{"formula": "Cs4CeNp3Se8", "sg": "R-3m, No. 166", "xc": "r²SCAN+rVV10", "neptunium 5f occupation number per atom": 4.2, "centre of gravity of the occupied Np 5f states with respect to the top of the valence band [eV]": -0.73, "selenium 4p occupation number per atom": 4.8, "centre of gravity of the occupied Se 4p states with respect to the top of the valence band [eV]": -2.80}
{"formula": "YPd5As2", "sg": "Immm", "xc": "DFT (r2SCAN)", "interband ε2 at 0.5 eV": 75, "interband ε2 at 0.75 eV": 43, "interband ε2 at 1 eV": 31, "interband ε2 at 1.25 eV": 27, "interband ε2 at 1.5 eV": 21, "interband ε2 at 2 eV": 14}